| formula | space group | system | theory | calculated bandgap [eV] | measured |
|---|---|---|---|---|---|
| AuHS | #39 | isolated sheet, 3-layer | r2SCAN | 2.38 | - |
| C54 titanium digermanide | #70 | (001) slab, film thickness 10.9 Å | r2SCAN | 0.00 | bulk TiGe2 (Fddd): band gap = 0 eV (metallic, no gap) |
| CuPbAsO<sub>4</sub> | #2 | - | r2SCAN | 2.22 | - |
| MnFe4PtNi2 | Cm | (010) surface, 4.1 Å film | PBEsol | 0.00 | - |
| magnesium iridium silicide Mg<sub>2</sub>IrSi<sub>2</sub> | #127 | - | HSE12s+SOC | 0.00 | - |
| Ag2AlGaS4 | C2 | - | rMS-RPBEl | 1.89 | - |
| Y<sub>3</sub>Pd<sub>2</sub>Mg intermetallic | #123 | - | PBEsol | 0.00 | - |
| cadmium mercury zinc telluride CdHg<sub>3</sub>ZnTe<sub>5</sub> | #44 | (100) slab, film thickness 9.1 Å | HSE06 | 1.45 | - |
| V<sub>4</sub>WRu intermetallic | #65 | (100) slab, film thickness 4.2 Å | HSE06 | 0.00 | - |
| Ga8Te5S3 | Pm | - | evGW@r²SCAN | 1.55 | - |
| PdPt<sub>3</sub>P<sub>2</sub>Te<sub>6</sub> | #12 | - | r²SCAN+D3(BJ)-ATM | 0.00 | - |
| Ca4AuAgN2 | Amm2 | (010) surface, 5.3 Å film | LDA | 0.00 | - |